Calculations on a Ga atom (bonded to 4 O at 1.80 to 1.93 Å) in amorphous InGaZnO4 of low density (4.75 g/cm³) (defect-free, quenched sample 5) with LAK on r2SCAN geometries (remark: such values missed their lab check; a learned potential made the glass; the sign means little, as η is near 1) yield a nuclear quadrupole coupling constant C_Q of ⁷¹Ga of -22.9 MHz.